r²SCAN+rVV10 predicts that Cs2 Na1 Ta1 Te4 [Fddd] has an elongation of the equilibrium shape of 1.6, a flatness of the equilibrium shape of 1.02, a mean surface energy of the equilibrium shape of 0.20 J/m², a formation energy of a 5 nm particle of -0.865 eV per atom and a sphericity of the equilibrium shape of 0.89.
r²SCAN+rVV10 predicts that Br6 K3 Tb1 [P2_1/c] has an elongation of the equilibrium shape of 1.06, a flatness of the equilibrium shape of 1.03, a share of the equilibrium shape on its main form of face of 22 %, a mean surface energy of the equilibrium shape of 0.26 J/m², a formation energy of a 5 nm particle of -1.997 eV per atom and a sphericity of the equilibrium shape of 0.95.
DFT (r2SCAN) gives CsB4O6 [Pbam] (remark: with most of the surface rearranged) an elongation of the equilibrium shape of 2.12, a flatness of the equilibrium shape of 1.05, a share of the equilibrium shape on its main form of face of 38 %, a mean surface energy of the equilibrium shape of 0.44 J/m², a formation energy of a 5 nm particle of -2.350 eV per atom and a sphericity of the equilibrium shape of 0.85.
r²SCAN+rVV10 predicts that C3 Ti1 V5 [C2/m] has an elongation of the equilibrium shape of 1.02, a flatness of the equilibrium shape of 1.05, a mean surface energy of the equilibrium shape of 3.24 J/m², a formation energy of a 5 nm particle of -0.274 eV per atom and a sphericity of the equilibrium shape of 0.96.
r²SCAN+rVV10 predicts that Cl5 Rb1 Zr4 [P2/c] has an elongation of the equilibrium shape of 1.01, a flatness of the equilibrium shape of 5.96, a share of the equilibrium shape on its main form of face of 76 %, a mean surface energy of the equilibrium shape of 0.32 J/m², a formation energy of a 5 nm particle of -1.596 eV per atom and a sphericity of the equilibrium shape of 0.56.
DFT (r2SCAN) predicts that TaW3 [Immm] has an elongation of the equilibrium shape of 1, a flatness of the equilibrium shape of 1.01, a share of the equilibrium shape on its main form of face of 40 %, a mean surface energy of the equilibrium shape of 3.51 J/m², a formation energy of a 5 nm particle of 0.357 eV per atom and a sphericity of the equilibrium shape of 0.96.
DFT (r2SCAN) predicts that Cu1 O4 Pr2 [Cmce] has an elongation of the equilibrium shape of 1.17, a flatness of the equilibrium shape of 1.11, a mean surface energy of the equilibrium shape of 1.16 J/m² and a formation energy of a 5 nm particle of -2.625 eV per atom.
DFT (r2SCAN) gives Fe5 Pd7 [C2/m] an elongation of the equilibrium shape of 1.04, a flatness of the equilibrium shape of 1.04, a share of the equilibrium shape on its main form of face of 32 %, a mean surface energy of the equilibrium shape of 1.68 J/m², a formation energy of a 5 nm particle of 0.081 eV per atom and a sphericity of the equilibrium shape of 0.93.